First-principles data

With PBEsol, we obtain for monoclinic cadmium mercury tin selenide CdHgSn2Se2 (Pm, #6) a theoretical density of 7.676 g/cm^3, a mean nearest-neighbour (NN) spacing of 2.838 Å, an average distance d_avg from Hg to the 6 nearest atoms of 3.012 Å and an average distance d_avg from Cd to the 6 nearest atoms of 2.959 Å.
Calculations on orthorhombic intermetallic Ti5Cr (Cmmm, #65) with PET-OMat-S (machine-learned potential) yield an incompressibility of 109 GPa.
Calculations on rhombohedral Ba2TlIO6 (R-3, #148) with MACE-MPA-0 (machine-learned potential) yield a ΔEf of -1.71 eV atom⁻¹.
With r2SCAN, we obtain for rhombohedral Sc2ZnGeO6 (R3, #146) (remark: without LO-TO splitting) a highest phonon wavenumber at q = 0 (without LO–TO splitting) of 671 cm^-1.
With r2SCAN, we obtain for rhombohedral barium magnesium telluride BaMgTe2 (R-3m, #166) a wavenumber of the lowest-lying optical phonon at the Brillouin zone centre (negative if imaginary) of 80.00 cm^-1, a directionally averaged lattice thermal conductivity κL at 300 K of 1.262 W/m-K, a κ_lat ⊥ c at 300 K of 0.984 W/m-K, a c-axis κ_lat at 300 K of 1.817 W/m-K and a direction-averaged lattice contribution to the thermal conductivity at 300 K with every element isotopically pure of 1.269 W/m-K.
With r2SCAN, we obtain for Ni3AgAu2In6 (R-3) (+1.5% biaxial strain in the (0001) plane) a length of lattice vector a of 7.342 Å, a unit-cell parameter c of 15.51 Å, a theoretical density of 9.406 g/cm^3, a mean nearest-neighbour (NN) spacing of 2.622 Å, a smallest first-neighbour distance of indium of 2.661 Å and a longest In–neighbour distance in the first coordination sphere of 2.886 Å.
Calculations on A15 V3Ir (Pm-3n) with PBEsol+DMFT yield a largest long-lived d-shell local moment in the paramagnetic state of 0.153 μB, a largest equal-time local magnetic moment of any d shell of 1.851 μB and a quasiparticle mass enhancement factor m*/mb of 1.229.
Calculations on orthorhombic cobalt aluminum germanide Co3Al2Ge2 (Immm, #71) (+1% (100) biaxial strain) with r2SCAN yield a mean density of states in a window of roughly ±0.2 eV centred on EF of 0.402 states/eV per atom, an elastic strain energy of 2.176 meV atom⁻¹ and an average of the two in-plane principal stresses (tension taken as positive) of 2.841 GPa.